According to r²SCAN+rVV10, the reaction Hf-O + HBr → Hf-Br + H-O of one molecule with one Hf-O bond in Hf2Si2O5N2 in non-crystalline form (averaged over 3 representative bonds) (remark: this method missed its lab check on reaction energies; a learned potential made the glass; the search is unsure in glasses with a metal; many such bonds gave no path; at some sites the attacked bond doesn't fully break) has a product-state energy with the free molecule plus empty glass as the zero of energy (negative = more stable) of 1.56 eV.
According to rev-vdW-DF2//r²SCAN+rVV10, the reaction O-AlEt2* + O3 → O-AlEt(CH2CH2-OOOH)* (oxidant's insertion; following O-H* + AlEt3 → O-AlEt2* + C2H6; the grafted Al is bonded to one O and one OH of the surface) on low-cristobalite SiO2(101) with 4.9 single silanol groups per square nanometre (A = 1.63 nm² per surface cell) (remark: not checked against measurements) has a reaction energy relative to the separated reactants of -1.94 eV and a ΔE_rxn from the separated reactants to the product, at the most favourable site found of -2.30 eV.
According to r²SCAN+rVV10, the reaction Cl* + H* → HCl (ligand's removal by adsorbed hydrogen; following HCl → Cl* + H*) on clean Co(0001) (A = 0.84 nm² per surface cell) (remark: not checked against measurements) has a reaction energy to the separated products of 2.30 eV, a reaction energy with products still adsorbed of 2.02 eV and an energy of desorption of the gaseous product of 0.28 eV.
At the r²SCAN+rVV10//rev-vdW-DF2 level, NH2(a) + O(a) → NH(a) + OH(a) on NiAl(100) (Al-terminated) (remark: not checked against measurements) shows a ΔrE for separately adsorbed species of 0.84 eV.
At the rev-vdW-DF2 level, the decomposition of surface-bound CH3CHOH to surface-bound CH3CHO and hydrogen adatom on Pt(111) (remark: not checked against measurements) shows a ΔrE for separately adsorbed species of 0.34 eV.
At the rev-vdW-DF2//r²SCAN+rVV10 level, the etch step (*Ge)3GeH + Cl2(g) → (*Ge)2GeHCl + *GeCl (Cl2 breaking the Ge-Ge back bond) on (111) surface of germanium with every outermost atom terminated by a single hydrogen atom (simulation cell of 1.25 nm²) (remark: not checked against measurements; a ligand bridges two atoms, which the equation doesn't show; other bonds change too) shows a reaction energy from separated reactants to product of -0.90 eV.
According to r²SCAN+rVV10//rev-vdW-DF2, AlHCl(a) → AlH(a) + Cl(a) on the Al-terminated (10-11) face of Ni2Al3 (remark: this method puts whole depositions too far uphill) has a ΔrE for separately adsorbed species of -0.34 eV.
At the RPBE//r²SCAN+rVV10 level, the etch step (*O)(*Si)(*SiCl)SiCl + Cl(g) → Si-Cl-Si, with the radical bridging the two atoms whose bond has parted (Cl• breaking the Si-Si dimer bond; O inserted in one of its back bonds) on silicon (100)-(2×1) with a single chlorine on each dimer atom (surface area of 1.18 nm² per cell) (remark: not checked against measurements; the product isn't quite the equation's; without the halogen atom's spin-orbit coupling) shows a ΔE (separated reactants → product, best site) of -1.08 eV.
According to optB88-vdW//rev-vdW-DF2, the reaction Zr(CH3O)(MeCp)(CH3)* → Zr(CH3O)(CH3)* + (MeCp)* on Al-terminated D023-ZrAl3(110) (remark: this method puts whole depositions too far uphill) has a ΔrE for separately adsorbed species of 0.86 eV.
At the HSE06-D3(BJ)//r²SCAN+rVV10 level, the reaction N-H* + N-Ga(NH2)2* → (N)2Ga(NH2)* + NH3 (condensation; following N-H* + GaMe3 → N-GaMe2* + CH4 and then N-GaMe2* + NH3 → N-GaMe(NH2)* + CH4 and then N-GaMe(NH2)* + NH3 → N-Ga(NH2)2* + CH4; the grafted Ga is bonded to one N and one NH2 of the surface) on AlN(10-10) with full NH2 coverage of the surface Al sites and full H coverage of the surface N sites (one per site) (A = 0.93 nm² per surface cell) (remark: not checked against measurements) shows a reaction energy to the separated products of 1.96 eV, a reaction energy including product desorption, at the best site found of 1.57 eV, a reaction energy with products still adsorbed of 0.44 eV and an energy of desorption of the gaseous product of 1.52 eV.
According to r²SCAN+rVV10//rev-vdW-DF2, the loss of one H atom from adsorbed CH3OH to the Mo(110) surface, leaving CH2OH* and H*, at an iodine precoverage of 6.2 atoms per nm² (in-plane cell area 1.12 nm²) (remark: not checked against measurements) has a ΔrE for separately adsorbed species of 0.04 eV.
At the optB88-vdW//rev-vdW-DF2 level, the reaction WO2F2* → WO2F* + F* on Si-terminated tetragonal WSi2(112) precovered with 4.8 O per nm² (1.24 nm² cell) (remark: this method puts whole depositions too far uphill; the surface itself rearranges) shows a ΔrE for separately adsorbed species of -0.56 eV.
According to RPBE//rev-vdW-DF2, the reaction Ti(CH3)2Cp2* → Ti(CH3)Cp2* + CH3* on N/Ti-terminated TiN(100) (remark: this method puts whole depositions too far uphill) has a ΔrE for separately adsorbed species of 0.65 eV.
According to optB88-vdW//rev-vdW-DF2, the reaction SiH4* → SiH3* + H* on Si-terminated CoSi2(111) precovered with 2.7 Me-amd per nm² (1.49 nm² cell, Me-amd: N,N'-dimethylacetamidinate) (remark: not checked against measurements; the layer rearranges into a lower form than its reference; the layer has a lower arrangement that the search missed) has a ΔrE for separately adsorbed species of -0.90 eV.
At the r²SCAN+rVV10//rev-vdW-DF2 level, adsorbed SiH4 reacting with adsorbed Br to give adsorbed SiH3 plus adsorbed HBr on the Si-terminated (10-12) surface of NbSi2 precovered with 6.5 Br per nm² (in-plane cell area 1.53 nm²) (remark: not checked against measurements; the surface itself rearranges) shows a ΔrE for separately adsorbed species of 0.47 eV.
According to r²SCAN on r²SCAN+rVV10 geometries, the reaction Ge-Ge + CH3OH → Ge-OCH3 + H-Ge of one molecule with one Ge-Ge bond in GeSe in non-crystalline form (at a 2.52 Å bond chosen for low transition-state and product energies, attacked Ge: 3 Se + 1 Ge, leaving Ge: 2 Se + 2 Ge at 96°, 102° and 140° to the bond) (remark: the same calculation in r2SCAN+rVV10 missed its lab check on reaction energies; a learned potential made the glass) has a product-state energy with the free molecule plus empty glass as the zero of energy (negative = more stable) of 0.99 eV.
At the rev-vdW-DF2 level, the reaction cyclo[CCCH2CH2CCCH2CH]* + O* → cyclo[CCCH2CH2CCCHCH]* + OH* on Ir(100) (remark: not checked against measurements) shows a ΔrE for separately adsorbed species of -0.16 eV.
At the HSE06-D3(BJ)//r²SCAN+rVV10 level, the reaction SiH4(g) + NH2* → NH(SiH3)* + H2(g) (exchange with a surface group; the molecule's Si atom gives one of its own H atoms to the leaving group, and takes the surface's) at a surface Ga atom on otherwise adsorbate-free GaN(10-10) surface (H adsorbed on a neighbouring N atom, 1.32 nm² slab cell) (remark: not checked against measurements; other bonds change too; the reference surface relaxed to a lower form; the surface rearranged as it relaxed) shows an overall reaction energy, from separated reactants to separated products of -1.55 eV, an energy change from separated reactants to products still adsorbed on the surface of -1.66 eV and an energy of desorption of the gaseous product of 0.12 eV.
At the r²SCAN+rVV10//rev-vdW-DF2 level, bond cleavage in cyclo[C(CHCO)CHCHCHCH]* yielding cyclo[C(CH)CHCHCHCH]* and CO* on the Rh(100) slab (remark: not checked against measurements) shows a ΔrE for separately adsorbed species of -0.49 eV.
At the rev-vdW-DF2 level, the reaction CH3OH* → CH3O* + H* on Ru(10-15) precovered with 1.2 dmbd per nm² (1.69 nm² cell, dmbd: 2,3-dimethylbutadiene) (remark: not checked against measurements) shows a ΔrE for separately adsorbed species of -0.96 eV.
At the rev-vdW-DF2 level, the reaction SiCl2OC(CH3)(CHC(CH3)(O))* ⟶ acac* + SiCl2* on a ScSi(010) slab terminated by Sc and Si (cell axes ordered c < a < b) (acac: acetylacetonate) (remark: not checked against measurements) shows a ΔrE for separately adsorbed species of -0.57 eV.
According to r²SCAN+rVV10, the reaction Si-N + HCl → Si-Cl + H-N of one molecule with one Si-N bond in amorphous Si4O5N2 (at one 1.84 Å bond picked for a low product, with the attacked Si bonded to 3 O and 1 N, and the leaving N to 3 Si at angles of 110° and 142° to the bond) (remark: this method missed its lab check on reaction energies; a learned potential made the glass) has a product-state energy with the free molecule plus empty glass as the zero of energy (negative = more stable) of -1.66 eV.
According to PBE0-D3(BJ) on r²SCAN+rVV10 geometries, the reaction Mg-O + HF → Mg-F + H-O of one molecule with one Mg-O bond in amorphous CaMgSi2O6 (lowest found in a search over such bonds) (remark: the same calculation in r2SCAN+rVV10 missed its lab check on reaction energies; a learned potential made the glass; the search is unsure in glasses with a metal; the attacked bond doesn't fully break) has a product-state energy with the free molecule plus empty glass as the zero of energy (negative = more stable) of -1.64 eV.
At the RPBE//r²SCAN+rVV10 level, the etch step (*N)2(*NH)Si(NH2) + HF(g) + NH3(g) → (*N)2(*NH)SiF + NH3(g) + NH3(g) (HF replacing NH2, with NH3 as the proton's relay) on amorphous Si3N4 surface terminated with 4.3 NH2 and 4.3 NH per nm² (initial coordination shell of the reacting Si: 4 N at 1.71, 1.71, 1.81 and 1.85 Å, scissile bond 1.71 Å, supercell area 1.16 nm²) (remark: not checked against measurements; its edge-sharing tetrahedra may be unusually reactive; one patch of a glass that a learned potential made; one site of one small amorphous model; the surface is metastable, as it has a lower form) shows an energy of the separated products relative to the separated reactants of -1.05 eV, a relative energy of the adsorbed product state (separated reactants = 0) of -1.17 eV and a ΔE for desorbing both volatile reaction products of 0.12 eV.